vdW-DF gives MnFeCo₃Ni₃ (P4̄m2, no. 115) a density of states within about 0.2 eV of the Fermi level of 1.115 states/eV per atom, a spin polarisation near the Fermi level of -6.00 % and a largest spin moment on one atom of 2.853 μB. LAK predicts that Ti₃Pb (P6₃/mmc, no. 194) has a density of states within about 0.2 eV of the Fermi level of 0.978 states/eV per atom. LDA predicts that TaNb₂P₃ (P6̄m2, no. 187) (remark: doubtful) has a density of states within about 0.2 eV of the Fermi level of 0.221 states/eV per atom. PBEsol predicts that marcasite FeTe₂ (Pnnm, no. 58) (remark: doubtful) has a density of states within about 0.2 eV of the Fermi level of 0.112 states/eV per atom. PBEsol predicts that Nb₃W₃Zn₄ (Amm2, no. 38) (-3.6% biaxial strain in (010), no Poisson relaxation) has a density of states within about 0.2 eV of the Fermi level of 0.397 states/eV per atom. PBE+D4 gives AlAg (C2/m) (+1% biaxial strain in the (100) plane, other dimensions held) a density of states within about 0.2 eV of the Fermi level of 0.360 states/eV per atom, a mean Fermi velocity of 9.532 10⁵ m/s, an energy relative to the unstrained cell of 2.270 meV/atom and a mean in-plane stress, positive in tension of 2.038 GPa. r2SCAN predicts that WMo (Pmm2, no. 25) (+1.2% strain applied along the [010] axis) has a density of states within about 0.2 eV of the Fermi level of 0.479 states/eV per atom. PBEsol predicts that Hf₄Zr₃Sn (Pmm2, no. 25) (-0.5% strain applied along the [010] axis) has a density of states within about 0.2 eV of the Fermi level of 0.903 states/eV per atom, an energy relative to the unstrained cell of 0.175 meV/atom and a uniaxial stress, positive in tension of -0.739 GPa.